We ran LDA on I1 Ni2 Pr2 (P6_3/mmc) and found that its calculated band gap Eg is 0.00 eV.